CuPt7Ge2 (Cm); DFT (r2SCAN) (remark: without LO-TO splitting); highest-frequency Γ mode without LO–TO splitting: 263 1/cm